Calculated properties

Task: estimate the r²SCAN result for a (110)-oriented cubic AgAuSn surface in #216 (thickness t = 6.8 Å).
Answer: work function 4.45 eV

Task: estimate the OFR2 result for the (001) surface of Mg2Au2Ag3 in C2/m (12.9 Å film).
Answer: work function 4.08 eV

Q: What does MS-PBEl give for a thin film exposing the (110) face of CuNi$_{2}$Sb (roughly 10 angstroms thick)?
A: The work function is 4.56 eV.

Q: What does LDA give for a two-dimensional (2D) nanosheet of trigonal As$_{2}$CuSe in #156 (2 ML) (remark: doubtful)?
A: The work function is 4.55 eV.